When CHfW (space group P31m) is calculated with DFT-LDA, the volume is 13.4 Å³ per atom.
We ran r2SCAN meta-GGA on Ba2H6Zn (space group P-3m1) and found that its lattice constant a is 5.522 Å, its lattice constant c is 4.561 Å, its density is 4.771 g/cm³, its mean distance to the nearest neighbour is 2.044 Å, its shortest distance from Ba to its first shell of neighbours is 2.728 Å and its longest distance from Ba to its first shell of neighbours is 2.880 Å.
We ran HSE06 hybrid DFT on Mg2GeS4 (space group I-42m) and found that its mean electron effective mass is 0.74 electron masses.
When FeNb5 (space group P4/mmm) is calculated with BLYP, the density of states within about 0.4 eV of the Fermi level is 1.048 states/eV per atom, the spin polarisation near the Fermi level is 6.61 % and the largest spin moment on one atom is 1.125 μB.
When Cu2GaO4Sc (space group P-3m1) (+0.75% isotropic strain within the (0001) plane) is calculated with DFT-LDA, the calculated band gap is 1.02 eV.
We ran PET-MAD-S 1.6 (machine-learned potential) on MgSe3Te2Zn4 (space group Cm) and found that its volume is 25.7 Å³ per atom.
We ran r2SCAN meta-GGA on AcCsF4 (space group P4/mmm) (uniaxial strain ∥ [001]: +3%) and found that its energy relative to the unstrained cell is 3.831 meV/atom and its uniaxial stress, positive in tension is 1.939 GPa.
We ran r²SCAN+D3(BJ) on GaS2Sb3Se2Te2 (space group Cm) and found that its hole mass (harmonic mean over directions) is 0.482 m_e, its shear modulus (Hill average) is 16.60 GPa, its Young's modulus (Hill average) is 41.80 GPa, its highest zone-centre vibration of the computed cell is 271.2 cm⁻¹, its energy of mixing from Sb3GaSe4Te2 and Sb3GaS4Te2 in the Cm structure is -4.624 meV/atom and its Poisson's ratio (Hill average) is 0.259.
We ran r2SCAN meta-GGA on Ba3CaTe4 (space group P4/mmm) and found that its lowest optical phonon at the zone centre (negative if imaginary) is 31.23 cm⁻¹, its mean electronic relative permittivity is 5.463 and its long-wavelength refractive index (mean over directions) is 2.337.
When Ga3IrLa (space group I4mm) is calculated with vdW-DF-C09, the volume is 19.7 Å³ per atom.
We ran r2SCAN meta-GGA on B20 cobalt monosilicide (uniaxial strain ∥ [110]: -1.2%) and found that its energy relative to the unstrained cell is 1.657 meV/atom and its uniaxial stress, positive in tension is -4.222 GPa.
When Pt3SiSn2Ti3 (space group P3m1) is calculated with DFT (PBEsol), the formation energy is -0.88 eV per atom.
We ran HSE06 hybrid DFT on AlCo2Si2 (space group P-3m1) (remark: doubtful: it includes the strain energy of another functional's geometry) and found that its formation energy is -0.37 eV per atom.
When silver plumbite (space group C2/c) is calculated with HSE06 hybrid DFT, the calculated band gap is 2.28 eV.
When F2FeO2Pb2 (space group I4/mmm) is calculated with DFT (PBEsol) (remark: without LO-TO splitting), the highest zone-center phonon frequency is 452 cm⁻¹.
We ran AM05 on aluminum monoselenide (space group Fm-3m) and found that its volume is 19.7 Å³ per atom.